| Formula | Space group | Case | Method | Remark | Result |
|---|---|---|---|---|---|
| Ta2Ru3Pd3 | Pmmm | - | LDA | - | electronic DOS in a window of about ±0.4 eV centered on the Fermi energy 0.748 states/eV per atom |
| Ca2CrO7P | No. 8 | neutral Ca vacancy (VCa), 33-site supercell | PBEsol | - | electronic DOS in a window of about ±0.4 eV centered on the Fermi energy 0.313 states/eV per atom; spin polarization around the Fermi energy 44.23 %; net μ_spin per cell 1 μB; highest spin moment of any atom 0.293 μB |
| CoRuY2 | - | (110) film, thickness ≈ 7 Å, Cu substituted for the outermost Co | HSE06 | - | work function Φ 3.68 eV |
| (101)-oriented AgGa5Mg4 surface | No. 123 | 6.0 Å thick | PBEsol | doubtful | electronic DOS in a window of about ±0.2 eV centered on the Fermi energy 0.374 states/eV per atom |
| Y4C2Te | R-3m | - | PET-MAD-S 1.6 (machine-learned potential) | without LO-TO splitting | highest phonon wavenumber at q = 0 (without LO–TO splitting) 436 1/cm |
| Bi2K3Na3 | No. 156 | - | PBEsol | without LO-TO splitting | highest phonon wavenumber at q = 0 (without LO–TO splitting) 154 1/cm |
| (11-20)-oriented Ag2Cu7 surface | No. 148 | 9.1 Å thick | LDA | doubtful | electronic DOS in a window of about ±0.2 eV centered on the Fermi energy 0.326 states/eV per atom |
| (101)-oriented Pd2Sc3Zr surface | No. 123 | 12.6 Å thick | r²SCAN | - | calculated band-gap energy 0.00 eV |